crystal  symmetry  theory  formation energy [eV per atom]
tetragonal Ca₂SnS₄  I4̄2m  r2SCAN+rVV10  -1.48